Calculated properties

- isolated neutral P–Ba atom pair, for the lowest-energy unrestricted determinant found: scalar-relativistic r2SCAN expectation value of S² at a separation of 1.2 Å 0.75, expectation value of S² at a separation of 1.3 Å 0.75, expectation value of S² at a separation of 1.4 Å 0.75, expectation value of S² at a separation of 1.5 Å 0.75, expectation value of S² at a separation of 1.6 Å 0.75, expectation value of S² at a separation of 1.8 Å 0.75
- isolated neutral O–Cs atom pair, for the lowest-energy unrestricted determinant found: scalar-relativistic r2SCAN expectation value of S² at a separation of 1.8 Å 0.76, expectation value of S² at a separation of 2 Å 0.76
- isolated neutral Ca–Ag atom pair, for the lowest-energy unrestricted determinant found: scalar-relativistic r2SCAN expectation value of S² at a separation of 1.2 Å 0.76, expectation value of S² at a separation of 1.3 Å 0.76, expectation value of S² at a separation of 1.4 Å 0.76, expectation value of S² at a separation of 1.5 Å 0.76, expectation value of S² at a separation of 1.6 Å 0.75, expectation value of S² at a separation of 1.8 Å 0.76
- isolated neutral He–Y atom pair, for the lowest-energy unrestricted determinant found: scalar-relativistic r2SCAN expectation value of S² at a separation of 0.3 Å 3.77, expectation value of S² at a separation of 0.35 Å 3.77, expectation value of S² at a separation of 0.4 Å 3.77, expectation value of S² at a separation of 0.45 Å 3.77, expectation value of S² at a separation of 0.5 Å 3.77, expectation value of S² at a separation of 0.6 Å 3.76
- an isolated pair of neutral Ni and W atoms, lowest electronic state found, spin-unrestricted: scalar-relativistic r2SCAN expectation value of S² at a separation of 0.8 Å 6.02, expectation value of S² at a separation of 0.9 Å 6.02, expectation value of S² at a separation of 1 Å 6.03, expectation value of S² at a separation of 1.1 Å 6.06, expectation value of S² at a separation of 1.2 Å 6.08, expectation value of S² at a separation of 1.3 Å 6.06
- isolated neutral O–Sr atom pair, for the lowest-energy unrestricted determinant found: scalar-relativistic r2SCAN expectation value of S² at a separation of 0.45 Å 0.00, expectation value of S² at a separation of 0.5 Å 2.01, expectation value of S² at a separation of 0.6 Å 0.00, expectation value of S² at a separation of 0.7 Å 0.00, expectation value of S² at a separation of 0.8 Å 0.00, expectation value of S² at a separation of 0.9 Å 0.00
- an isolated pair of neutral F and La atoms, lowest electronic state found, spin-unrestricted: scalar-relativistic r2SCAN (remark: the basis may hold a barely bound electron too tightly) expectation value of S² at a separation of 0.35 Å 0.00
- isolated neutral O–I atom pair, for the lowest-energy unrestricted determinant found: scalar-relativistic r2SCAN expectation value of S² at a separation of 0.2 Å 0.75, expectation value of S² at a separation of 0.25 Å 0.75, expectation value of S² at a separation of 0.3 Å 0.75, expectation value of S² at a separation of 0.35 Å 0.75, expectation value of S² at a separation of 0.4 Å 0.75, expectation value of S² at a separation of 0.45 Å 0.75
- isolated neutral F–Hf atom pair, for the lowest-energy unrestricted determinant found: scalar-relativistic r2SCAN expectation value of S² at a separation of 0.5 Å 0.76, expectation value of S² at a separation of 0.6 Å 0.76, expectation value of S² at a separation of 0.7 Å 0.76, expectation value of S² at a separation of 0.8 Å 1.76, expectation value of S² at a separation of 0.9 Å 3.76, expectation value of S² at a separation of 1 Å 0.76
- an isolated pair of neutral Be and Ar atoms, lowest electronic state found, spin-unrestricted: scalar-relativistic r2SCAN expectation value of S² at a separation of 2.2 Å 0.00, expectation value of S² at a separation of 2.4 Å 0.00, expectation value of S² at a separation of 2.6 Å 0.00, expectation value of S² at a separation of 2.8 Å 0.00, expectation value of S² at a separation of 3 Å 0.00, expectation value of S² at a separation of 3.25 Å 0.00
- isolated neutral Li–F atom pair, for the lowest-energy unrestricted determinant found: scalar-relativistic r2SCAN expectation value of S² at a separation of 1.2 Å 0.00
- isolated neutral B–Co atom pair, for the lowest-energy unrestricted determinant found: scalar-relativistic r2SCAN expectation value of S² at a separation of 1.4 Å 2.05
- isolated neutral V–Ag atom pair, for the lowest-energy unrestricted determinant found: scalar-relativistic r2SCAN expectation value of S² at a separation of 2 Å 6.03, expectation value of S² at a separation of 2.2 Å 6.04, expectation value of S² at a separation of 2.4 Å 6.06
- isolated neutral Ne–Os atom pair, for the lowest-energy unrestricted determinant found: scalar-relativistic r2SCAN expectation value of S² at a separation of 0.6 Å 2.09, expectation value of S² at a separation of 0.7 Å 2.05, expectation value of S² at a separation of 0.8 Å 2.02, expectation value of S² at a separation of 0.9 Å 2.01, expectation value of S² at a separation of 1 Å 2.03, expectation value of S² at a separation of 1.1 Å 2.03
- isolated neutral V–I atom pair, for the lowest-energy unrestricted determinant found: scalar-relativistic r2SCAN expectation value of S² at a separation of 1.3 Å 12.02, expectation value of S² at a separation of 1.4 Å 6.04, expectation value of S² at a separation of 1.5 Å 6.05, expectation value of S² at a separation of 1.6 Å 6.04, expectation value of S² at a separation of 1.8 Å 6.04, expectation value of S² at a separation of 2 Å 6.03
- isolated neutral Ar–Fe atom pair, for the lowest-energy unrestricted determinant found: scalar-relativistic r2SCAN expectation value of S² at a separation of 1.1 Å 2.01, expectation value of S² at a separation of 1.2 Å 2.01, expectation value of S² at a separation of 1.3 Å 2.01, expectation value of S² at a separation of 1.4 Å 2.01, expectation value of S² at a separation of 1.5 Å 2.02, expectation value of S² at a separation of 1.6 Å 2.28
- isolated neutral Tc–Cs atom pair, for the lowest-energy unrestricted determinant found: scalar-relativistic r2SCAN expectation value of S² at a separation of 2.4 Å 6.03, expectation value of S² at a separation of 2.6 Å 6.05
- isolated neutral Na–Ge atom pair, for the lowest-energy unrestricted determinant found: scalar-relativistic r2SCAN expectation value of S² at a separation of 1 Å 0.76, expectation value of S² at a separation of 1.1 Å 0.76, expectation value of S² at a separation of 1.2 Å 0.76, expectation value of S² at a separation of 1.3 Å 3.75, expectation value of S² at a separation of 1.4 Å 3.75, expectation value of S² at a separation of 1.5 Å 3.75
- isolated neutral S–Ar atom pair, for the lowest-energy unrestricted determinant found: scalar-relativistic r2SCAN expectation value of S² at a separation of 1 Å 0.00, expectation value of S² at a separation of 1.1 Å 0.00, expectation value of S² at a separation of 1.2 Å 0.00, expectation value of S² at a separation of 1.3 Å 0.00, expectation value of S² at a separation of 1.4 Å 0.00, expectation value of S² at a separation of 1.5 Å 0.00
- isolated neutral Al–Cu atom pair, for the lowest-energy unrestricted determinant found: scalar-relativistic r2SCAN expectation value of S² at a separation of 1.8 Å 0.00, expectation value of S² at a separation of 2 Å 0.00
- isolated neutral O–Tl atom pair, for the lowest-energy unrestricted determinant found: scalar-relativistic r2SCAN expectation value of S² at a separation of 1.8 Å 0.76
- isolated neutral Ca–Lu atom pair, for the lowest-energy unrestricted determinant found: scalar-relativistic r2SCAN expectation value of S² at a separation of 0.3 Å 3.76, expectation value of S² at a separation of 0.35 Å 3.76, expectation value of S² at a separation of 0.4 Å 3.76, expectation value of S² at a separation of 0.45 Å 0.78, expectation value of S² at a separation of 0.5 Å 0.77, expectation value of S² at a separation of 0.6 Å 3.76
- isolated neutral Cs–Pb atom pair, for the lowest-energy unrestricted determinant found: scalar-relativistic r2SCAN expectation value of S² at a separation of 0.9 Å 1.76, expectation value of S² at a separation of 1 Å 0.76, expectation value of S² at a separation of 1.1 Å 0.76, expectation value of S² at a separation of 1.2 Å 0.76, expectation value of S² at a separation of 1.3 Å 0.76, expectation value of S² at a separation of 1.4 Å 0.76
- isolated neutral Rb–Pb atom pair, for the lowest-energy unrestricted determinant found: scalar-relativistic r2SCAN expectation value of S² at a separation of 0.8 Å 0.76, expectation value of S² at a separation of 0.9 Å 0.76, expectation value of S² at a separation of 1 Å 0.76, expectation value of S² at a separation of 1.1 Å 0.76, expectation value of S² at a separation of 1.2 Å 0.76, expectation value of S² at a separation of 1.3 Å 0.76
- isolated neutral As–Te atom pair, for the lowest-energy unrestricted determinant found: scalar-relativistic r2SCAN expectation value of S² at a separation of 1.4 Å 0.76, expectation value of S² at a separation of 1.5 Å 0.76, expectation value of S² at a separation of 1.6 Å 0.76, expectation value of S² at a separation of 1.8 Å 0.76, expectation value of S² at a separation of 2 Å 0.76, expectation value of S² at a separation of 2.2 Å 0.76
- isolated neutral Tc–Ru atom pair, for the lowest-energy unrestricted determinant found: scalar-relativistic r2SCAN expectation value of S² at a separation of 0.7 Å 8.75, expectation value of S² at a separation of 0.8 Å 3.80, expectation value of S² at a separation of 0.9 Å 3.79, expectation value of S² at a separation of 1 Å 3.77, expectation value of S² at a separation of 1.1 Å 3.76, expectation value of S² at a separation of 1.2 Å 3.76
- isolated neutral Na–Re atom pair, for the lowest-energy unrestricted determinant found: scalar-relativistic r2SCAN expectation value of S² at a separation of 0.25 Å 0.00, expectation value of S² at a separation of 0.3 Å 2.02, expectation value of S² at a separation of 0.35 Å 2.01, expectation value of S² at a separation of 0.4 Å 2.01, expectation value of S² at a separation of 0.45 Å 2.03, expectation value of S² at a separation of 0.5 Å 2.07
- isolated neutral F–Mn atom pair, for the lowest-energy unrestricted determinant found: scalar-relativistic r2SCAN expectation value of S² at a separation of 1.5 Å 12
- isolated neutral V–Tc atom pair, for the lowest-energy unrestricted determinant found: scalar-relativistic r2SCAN expectation value of S² at a separation of 0.6 Å 2.01, expectation value of S² at a separation of 0.7 Å 0.00, expectation value of S² at a separation of 0.8 Å 0.00, expectation value of S² at a separation of 0.9 Å 0.00, expectation value of S² at a separation of 1 Å 0.00, expectation value of S² at a separation of 1.1 Å 0.00
- isolated neutral H–Sb atom pair, for the lowest-energy unrestricted determinant found: scalar-relativistic r2SCAN expectation value of S² at a separation of 0.6 Å 2.01, expectation value of S² at a separation of 0.7 Å 2.01, expectation value of S² at a separation of 0.8 Å 2.01, expectation value of S² at a separation of 0.9 Å 2.01, expectation value of S² at a separation of 1 Å 2.01, expectation value of S² at a separation of 1.1 Å 2.01
- isolated neutral K–Ga atom pair, for the lowest-energy unrestricted determinant found: scalar-relativistic r2SCAN expectation value of S² at a separation of 0.5 Å 2.01, expectation value of S² at a separation of 0.6 Å 2.01, expectation value of S² at a separation of 0.7 Å 2.01, expectation value of S² at a separation of 0.8 Å 2.01, expectation value of S² at a separation of 0.9 Å 2.01, expectation value of S² at a separation of 1 Å 2.01
- isolated neutral Sb–Ba atom pair, for the lowest-energy unrestricted determinant found: scalar-relativistic r2SCAN expectation value of S² at a separation of 0.35 Å 0.75, expectation value of S² at a separation of 0.4 Å 0.75, expectation value of S² at a separation of 0.45 Å 0.75, expectation value of S² at a separation of 0.5 Å 0.75, expectation value of S² at a separation of 0.6 Å 3.75, expectation value of S² at a separation of 0.7 Å 0.81